Simulation summary

H/Si(110) at a coverage of one H on every top-layer Si atom, etch step (*Si)(*SiH)2SiH + HBr(g) → (*Si)(*SiH)SiHBr + *SiH2 (HBr breaking the Si-Si chain bond), supercell cross-section 1.25 nm²
functional: HSE06-D3(BJ)//r²SCAN+rVV10 with a CCSD(T) cluster correction
remark: not checked against measurements
adsorption energy before reaction (negative if bound): -0.15 eV
reaction energy (from the separated reactants to the product): 0.06 eV

(101)-oriented α-cristobalite SiO₂ with 4.9 single surface silanol groups per square nanometer, etch step (*O)Si(OH)3 + H3PO4(g) → *OH + Si(OH)3(OPO(OH)2)(g) (H3PO4 breaking the last Si-O back bond; once the site has reacted with 2 H2O), supercell cross-section 1.63 nm²
functional: HSE06-D3(BJ)//r²SCAN+rVV10 with a ωB97M-V cluster correction
remark: not checked against measurements
adsorption energy before reaction (negative if bound): -1.35 eV
reaction energy (from the separated reactants to the separated products): 0.57 eV